Calculated properties

1. PtCoRu2Si8 in P2/m, no. 10: LDA ρ_calc 6.578 g/cm³, mean nearest-neighbour distance 2.342 Å, a-axis lattice constant 6.906 Å, cell parameter along the b axis 3.813 Å, unit-cell parameter c 6.987 Å, lattice parameter β (conventional cell) 110.9 °
2. rock-salt ZrN in Fm-3m, no. 225: PBE electronic DOS in a window of about ±0.2 eV centered on the Fermi energy 0.338 states/eV per atom, mean magnitude of the group velocity on the Fermi surface 10.12 10⁵ m/s